First-principles data

When the point defect V_P⁰ in PtPBr [#156] (27 atoms per supercell) is calculated with PBE+rVV10L (remark: doubtful), the density of states within about 0.4 eV of the Fermi energy is 0.369 states/eV per atom.
We ran r²SCAN on AuAg₃In₂ [#6] and found that its density of states within about 0.4 eV of the Fermi energy is 0.283 states/eV per atom.
We ran vdW-DF on the point defect Pd_Pt (5-fold site) in MoPt₂Si₃ [#26] (dopant: Pd, 25%) and found that its density of states within about 0.4 eV of the Fermi energy is 0.218 states/eV per atom.
We ran DFT-LDA on the point defect S_Te⁰ in PtSTe [#164] (24 atoms per supercell) and found that its density of states within about 0.4 eV of the Fermi energy is 0.392 states/eV per atom.
When the point defect B_C (site 1 of 2) in Si₅C₂Ge₂Sn [#160] (dopant: B, 25%) is calculated with GGA-PBEsol, the density of states within about 0.4 eV of the Fermi energy is 0.247 states/eV per atom.
We ran GGA-PBE on the point defect Ti_Re in hexagonal rhenium diboride [#194] (site fraction 1/8) and found that its density of states within about 0.4 eV of the Fermi energy is 0.230 states/eV per atom.
We ran GGA-PBE on Sn substituting for Si (10-fold site) in CoNiSi4 [R-3m] (1 in 16) and found that its density of states within about 0.4 eV of the Fermi energy is 0.199 states/eV per atom.
When a neutral Sn vacancy in Rh2CdSn [Fm-3m] (32-atom cell) is calculated with GGA-PBEsol (remark: doubtful), the density of states within about 0.4 eV of the Fermi energy is 0.353 states/eV per atom.
We ran DFT-LDA on V substituting for Mo (site 1 of 3) in WMo6C7 [P-6m2] (16.7% V) and found that its density of states within about 0.4 eV of the Fermi energy is 0.326 states/eV per atom.
When TiMoN₂ [#174] is calculated with GGA-PBEsol, the density of states within about 0.4 eV of the Fermi energy is 0.291 states/eV per atom.
When the point defect Hᵢ⁰ in Hf₂Zr₃N₅ [#12] (30 atoms per supercell) is calculated with GGA-PBE, the density of states within about 0.4 eV of the Fermi energy is 0.307 states/eV per atom.
When NbTiS4 [P-6m2] is calculated with GGA-PBE, the density of states within about 0.4 eV of the Fermi energy is 0.550 states/eV per atom.
We ran GGA-PBEsol on the point defect Sc_Hf in HfTiSi₂ [#11] (doped with 25% scandium, biaxially strained by -0.8% in the ordered crystal's own (001) plane) and found that its density of states within about 0.4 eV of the Fermi energy is 0.399 states/eV per atom.
We ran PBE+D3(BJ) on NaLiCa6N2 [P-6m2] and found that its density of states within about 0.4 eV of the Fermi energy is 0.547 states/eV per atom.
When RhNi [#187] is calculated with GGA-PBEsol, the density of states within about 0.4 eV of the Fermi energy is 1.538 states/eV per atom, the DOS spin polarization near EF is -26.09 % and the largest local magnetic moment (spin contribution) is 0.839 Bohr magnetons.
We ran r²SCAN on a two-dimensional structure of WVSeS₃ and found that its density of states within about 0.4 eV of the Fermi energy is 0.412 states/eV per atom and its ΔE_mix vs. isostructural 2D WVS₄ and 2D WVSe₄ is 3.751 meV atom⁻¹.
When Ni3Cu3Sn2 [P-6m2] is calculated with r²SCAN, the density of states within about 0.4 eV of the Fermi energy is 0.489 states/eV per atom.
When AuCu3-type LuPd₃ is calculated with GGA-PBEsol (remark: doubtful), the density of states within about 0.4 eV of the Fermi energy is 0.530 states/eV per atom.
When Zr₃O [#182] is calculated with GGA-PBE, the density of states within about 0.4 eV of the Fermi energy is 0.677 states/eV per atom.
When the point defect V_Te⁰ (next to 1 Mo and 2 Re) in MoReS₂Te₂ [#44] (24 atoms per supercell) is calculated with r2SCAN+SOC, the density of states within about 0.4 eV of the Fermi energy is 0.372 states/eV per atom.
We ran GGA-PBEsol on Hf2TaW2C5 [C2/m] and found that its density of states within about 0.4 eV of the Fermi energy is 0.294 states/eV per atom.
When the point defect Oᵢ⁰ in ZrTiH₄ [#12] (24 atoms per supercell) is calculated with r²SCAN, the density of states within about 0.4 eV of the Fermi energy is 0.345 states/eV per atom.
When Co₃PtSi₄ [#146] is calculated with r2SCAN+rVV10, the density of states within about 0.4 eV of the Fermi energy is 0.337 states/eV per atom.
When the point defect Sb_Si (3-fold site) in Si₂CGe [#160] (dopant: Sb, 12.5%) is calculated with GFN1-xTB (tight binding), the density of states within about 0.4 eV of the Fermi energy is 0.221 states/eV per atom.
When AgAl₃ [#12] is calculated with GGA-PBE, the density of states within about 0.4 eV of the Fermi energy is 0.376 states/eV per atom.
When In4NPAs2 [R3m] is calculated with r²SCAN, the density of states within about 0.4 eV of the Fermi energy is 0.068 states/eV per atom.
When Mn substituting for Mo in VMoO2 [P-3m1] (25% Mn) is calculated with GGA-PBE, the density of states within about 0.4 eV of the Fermi energy is 0.625 states/eV per atom, the DOS spin polarization near EF is 4.83 %, the net spin magnetization integrated over the cell is 3.299 Bohr magnetons and the largest local magnetic moment (spin contribution) is 3.478 Bohr magnetons.
We ran GGA-PBEsol on W substituting for Hf in Hf2CN [R-3m] (1 in 14) and found that its density of states within about 0.4 eV of the Fermi energy is 0.215 states/eV per atom.
We ran TPSS on the point defect Zn_Al in AlBNSb [#160] (dopant: Zn, 25%) (remark: doubtful) and found that its density of states within about 0.4 eV of the Fermi energy is 0.111 states/eV per atom.
We ran optB88-vdW on the point defect Bi_Mo in Mg₂MoN₂Cl [#187] (site fraction 1/4) and found that its density of states within about 0.4 eV of the Fermi energy is 0.217 states/eV per atom.
We ran r²SCAN on HfTiVN₃ [#156] and found that its density of states within about 0.4 eV of the Fermi energy is 0.512 states/eV per atom.
We ran LDA+SOC on Zn substituting for Au (site 2 of 3) in Au5CuSn6 [R-3] (20% Zn) and found that its density of states within about 0.4 eV of the Fermi energy is 0.386 states/eV per atom.